Compound; Space group; System; Theory; Remark; Result
aluminum arsenide; No. 216; knocked-on arsenic atom, [-0.2 -1 -0.57] recoil in a 144-atom cell at 0 K, 4-fold Al coordination, launched 29° from the vector to a bonded neighbour, initial line of flight passing 1.2 Å from the Al atom 2.1 Å ahead; r²SCAN molecular dynamics; -; "maximum kinetic energy of any atom other than the PKA at a recoil energy of 20.6 eV 5.7 eV; maximum kinetic energy of any atom other than the PKA at a recoil energy of 24.8 eV 6.7 eV; maximum kinetic energy of any atom other than the PKA at a recoil energy of 27.1 eV 7.2 eV; maximum kinetic energy of any atom other than the PKA at a recoil energy of 29.7 eV 7.8 eV"
InGaZnO4:I (R3m, 2.78% substitution on the O site, [I] = 1.4×10²¹ cm⁻³); -; Ga, Zn in separate layers, ordered array of neutral dopants, site adjacent to 1 Ga and 3 Zn atoms, undoped-host r2SCAN cell, SOC off; DFT (r2SCAN); not checked against measurements; Fermi level relative to the conduction band minimum of the undoped host at the same electron concentration with a jellium background 1.344 eV
amorphous La2Si2O7; -; reaction Si-O + HF → Si-F + H-O of one molecule with one Si-O bond, at one 1.61 Å bond picked for a low transition state, with the attacked Si bonded to 4 O, and the leaving O to 1 Si and 2 La at angles of 121° and 125° to the bond; r²SCAN on r²SCAN+rVV10 geometries; "not checked against measurements; a learned potential made the glass; other bonds change too; the search is unsure in glasses with a metal"; E(pre-reaction complex) − E(empty glass) − E(free molecule) -0.45 eV
HfF4(100); -; ligand transfer F* + Ga(CH3)3 → CH3* + GaF(CH3)2, which hands CH3 to a top Hf atom (originally bonded to 6 F), 1.52 nm² cell; RPBE//r²SCAN+rVV10; not checked against measurements; "energy of the deepest minimum found relative to the separated reactants 0.18 eV; energy change from the most tightly bound state found to the separated products 0.85 eV"
initially bare Al(111), then modified (added Br: 3.6 per nm²); -; recoil ejection of AlBr from the surface, kick along the outward normal to the group AlBr as a whole, which has 6 Al-Al bonds to the surface and whose Al lies 2.35 Å below the highest atom, 0.83 nm² cell at 0 K; r²SCAN molecular dynamics; "this method missed its lab check on differences between elements' cohesive energies; the threshold for a recoil of one of its atoms alone could be quite different"; "minimum recoil energy for ejection 2.82 eV; threshold recoil energy / frozen-atom removal energy 1.16"
the reaction CH3OH* → CH3* + OH* on Mo(321) precovered with 3.6 N(CH3)2 per nm²; -; 1.11 nm² cell; harmonic transition-state theory on RPBE//rev-vdW-DF2; -; "log10 of the reverse rate constant in s⁻¹ at 300 °C, per site at unit coverages -11.5; log10 of the reactive sticking coefficient at 300 °C, neglecting site blocking by the layer -17.2"
bare TiN(100) modified by O replacing N (8.4 per square nanometre); -; recoil ejection of TiO3 from the surface, TiO3 kicked as a unit along the outward surface normal, shared ligands included, bound by 2 Ti-N and 12 O-Ti bonds, Ti 0.36 Å below the topmost atom, 0.71 nm² supercell, T = 0 K; DFT (r2SCAN); -; average Bader charge on the bonded Ti neighbours prior to recoil 1.67 e
gallium zinc oxide (amorphous, 1 Ga per 1 Zn); -; metal atom (of those within 4 Å) whose 1s level changes most at an O vacancy (charge +2); HSE06 on r²SCAN geometries; "such values missed their lab check; a learned potential made the glass; some sites include a lasting rearrangement of the glass"; "mean absolute ⁷¹Ga quadrupolar coupling constant C_Q over 9 sites where that atom is Ga 37.5 MHz; min abs(C_Q) of ⁷¹Ga for 9 sites with Ga as that atom 18.0 MHz; largest magnitude of the ⁷¹Ga quadrupole coupling constant C_Q over 9 sites where the metal is Ga 63.7 MHz; SD (1σ) of absolute ⁷¹Ga C_Q values (9 Ga sites) 18.8 MHz"
Ga2O3 in the amorphous phase; -; "O atom (of a hydroxyl; neighbours Ga at 1.89 Å (which has 5 O), Ga at 1.99 Å (4 O); H at 0.987 Å; 0.99 Å from the defect) at interstitial H (charge -1; as a hydroxyl; nearest metals Ga at 2.4 Å, Ga at 2.5 Å, Ga at 2.7 Å, Ga at 2.7 Å and Ga at 2.8 Å)"; DFT (r2SCAN); "such values missed their lab check; a learned potential made the glass; metals trap two of the electrons; the sign means little, as η is near 1"; "¹⁷O NMR quadrupolar coupling parameter C_Q -5.09 MHz; electric-field-gradient (EFG) asymmetry η 0.90"
cubic BAs; F-43m; I on As's site; DFT (r2SCAN); this charge state isn't settled; Bader charge of the I atom in charge state 0 0.00 e
α-Al2O3; R-3c; Ge on Al's site next to Zr on Al's site, charge -1, spin 1/2, about C3 symmetry, nucleus: Ge with 3 O at 2.00 to 2.01 Å, part of the defect and with the most spin; r²SCAN on HSE06 geometries; -; "nuclear quadrupole coupling constant C_Q of ⁷³Ge 132 MHz; Voronoi atomic spin population ρ 0.406 electrons"
monoclinic hafnia; No. 14; Ba-W pair (BaHf–WHf), charge 0, atom: O with 1 W at 1.84 Å, 1 Hf at 2.23 Å and 1 Ba at 2.59 Å, 1.8 Å from the defect; DFT (r2SCAN); -; "QTAIM atomic charge of O in the ground state -1.12 e; shift in the QTAIM atomic charge of O from its value in the defect-free crystal 0.17 e"
gaseous W(CO)4(SMe2); -; name: tetracarbonyl(dimethyl sulfide)tungsten; binary-encounter-Bethe (BEB) theory on G0W0 levels//ωB97X-D3(BJ); not checked against measurements; "total ionisation cross section σ_ion for 8 eV electrons 0.348 Å²; total ionisation cross section σ_ion for 10 eV electrons 1.68 Å²; total ionisation cross section σ_ion for 12 eV electrons 3.06 Å²; total ionisation cross section σ_ion for 15 eV electrons 5.34 Å²; total ionisation cross section σ_ion for 20 eV electrons 11.3 Å²; total ionisation cross section σ_ion for 30 eV electrons 20.1 Å²"
Zn/Hf co-substituted wurtzite AlN with cation-site fractions of 8.33% Zn and 8.33% Hf; -; biaxially strained (+3%) (0001) film, single Al40Zn4Hf4N48 SQS, coherent polarization reversal through the layered hexagonal phase; r²SCAN+rVV10; not checked against measurements; "energy barrier for polarization reversal 170.0 meV per formula unit; energy offset of the reversed-polarization state from the starting state, without dopant migration -1.4 meV per formula unit; spontaneous polarisation along c, taken as half the switched charge 109.9 μC/cm²"
the third transition state in the aqueous cleavage of the Si-Si bond of Si(SiH3)(OH)2-SiH3 (a cluster model of silicon) by HF2⁻; -; "1 further explicit water, etchant at 1 mol/L, associative path; at this point: 2 H transfers"; ωB97M-V/SMD//B3LYP-D4; -; "intrinsic atomic orbital partial charge on the central silicon atom 1.59 e; leaving Si atom charge (IAO) -0.14 e"
β-Si3N4(0001) with 6.0 NH2 and 6.0 NH per nm²; -; reaction N-H* + B(OiPr)3 → N-B(OiPr)2* + iPrOH (first ligand exchange), 1.50 nm² cell; r²SCAN+rVV10; not checked against measurements; "pre-reaction adsorption energy (negative = energetically favorable) -0.80 eV; reaction energy after byproduct desorption, relative to the separated reactants -0.06 eV; reaction energy ΔE_r before product desorption, referenced to the separated reactants -0.54 eV; desorption energy E_des of the gaseous product 0.48 eV"